Computed values

Calculations on Au1 Br3 Tl1 [C2/m] with DFT-HSE06 yield a calculated smallest valence-to-conduction band separation at the same k-point of 1.01 eV. Calculations on Ag1 Lu1 Se2 [R-3m] with DFT-HSE06 yield a calculated smallest valence-to-conduction band separation at the same k-point of 3.14 eV. With DFT-r2SCAN, we obtain for Cd1 Pb1 Rb2 [Cmcm] a calculated smallest valence-to-conduction band separation at the same k-point of 0.48 eV. With DFT-PBE, we obtain for Au1 Cs5 Te2 [P4/nmm] a calculated smallest valence-to-conduction band separation at the same k-point of 1.72 eV. Calculations on tetragonal BaO2 [I4/mmm] with r2SCAN+rVV10 yield a calculated smallest valence-to-conduction band separation at the same k-point of 2.63 eV. With HSEsol, we obtain for Ag1 In1 Mg2 Te4 [P-42m] a calculated smallest valence-to-conduction band separation at the same k-point of 1.54 eV, a mass density of 4.93 g/cc and a signed distance to the hull of all other phases (positive above) of 13 meV/atom. With DFT-HSE06, we obtain for K1 Li1 O1 [Cmce] a calculated smallest valence-to-conduction band separation at the same k-point of 4.12 eV. With DFT-HSE06, we obtain for Hg1 Te2 Tl2 [P21/c] a calculated smallest valence-to-conduction band separation at the same k-point of 0.98 eV. With DFT-HSE06, we obtain for Li2 O1 [P4/nmm] a calculated smallest valence-to-conduction band separation at the same k-point of 6.82 eV. Calculations on Cl3 Cs1 Cu1 [C2/c] with r2SCAN+rVV10 yield a calculated smallest valence-to-conduction band separation at the same k-point of 0.90 eV. In experiments on Cl3 Cs1 Cu1 (hexagonal, P6122), the optical gap is 2.2 eV (film, 298 K, direct, UV-Vis Tauc plot). With DFT-PBE, we obtain for O3 Pb1 Se1 [Ama2] a calculated smallest valence-to-conduction band separation at the same k-point of 3.14 eV. Experimentally, O3 Pb1 Se1 (P21/m) has a band gap of 3.17 eV. Calculations on Br1 F2 Tl3 [P21/m] with HSEsol yield a calculated smallest valence-to-conduction band separation at the same k-point of 3.76 eV, a mass density of 7.58 g/cc and a signed distance to the hull of all other phases (positive above) of 10 meV/atom. Calculations on Fe1 O6 Rb1 Si2 [Fdd2] with DFT-PBE yield a calculated smallest valence-to-conduction band separation at the same k-point of 2.01 eV. With DFT-HSE06, we obtain for C2 Ca1 Cd1 O6 [P-6] a calculated smallest valence-to-conduction band separation at the same k-point of 5.46 eV, a mass density of 3.68 g/cc and a signed distance to the hull of all other phases (positive above) of 48 meV/atom. Calculations on B1 F4 Li1 [Cc] with DFT-HSE06 yield a calculated smallest valence-to-conduction band separation at the same k-point of 10.41 eV. With DFT-r2SCAN, we obtain for orthorhombic Ca2Si a calculated smallest valence-to-conduction band separation at the same k-point of 0.53 eV. Experiment gives it a band gap of 0.9 eV (298 K, from conductivity slope or optical absorption edge, not stated which). With DFT-HSE06, we obtain for Co1 Na2 O3 [C2/m] a calculated smallest valence-to-conduction band separation at the same k-point of 2.79 eV and a mass density of 4.23 g/cc. With DFT-HSE06, we obtain for As1 Co1 O4 [P3121] a calculated smallest valence-to-conduction band separation at the same k-point of 3.12 eV and a mass density of 3.68 g/cc. With DFT-HSE06, we obtain for Ca2 Mg1 P2 [Ibam] a calculated smallest valence-to-conduction band separation at the same k-point of 2.10 eV. With DFT-HSE06, we obtain for Sr2H3(NH2) [Imm2] a calculated smallest valence-to-conduction band separation at the same k-point of 4.37 eV. Calculations on Ba1 Pd1 Sc2 Se6 [C2/m] with DFT-HSE06 yield a calculated smallest valence-to-conduction band separation at the same k-point of 0.69 eV. Calculations on Co4 Si2 Sn1 Ti3 [P3m1] with DFT-r2SCAN yield a calculated smallest valence-to-conduction band separation at the same k-point of 0.82 eV. With DFT-PBE, we obtain for Ag1 F6 Fe1 Rb2 [Fm-3m] a calculated smallest valence-to-conduction band separation at the same k-point of 0.80 eV. Calculations on Cs2 Hf6 O13 [C2/m] with r2SCANh yield a calculated smallest valence-to-conduction band separation at the same k-point of 6.21 eV and a mass density of 7.69 g/cc.